At the r²SCAN level, AlCu4 in P213, No. 198 shows an intrinsic resistivity at 300 K of 17 micro-ohm cm.
According to r²SCAN, L21 AlCu2Sc has an intrinsic resistivity at 300 K of 14 micro-ohm cm.
At the r²SCAN level, SnZnCa in P63mc, No. 186 shows an intrinsic resistivity at 300 K of 38 micro-ohm cm.
According to PBEsol with spin–orbit coupling, TaBaS3 in P63/mmc, No. 194 has an intrinsic resistivity at 300 K of 110 micro-ohm cm.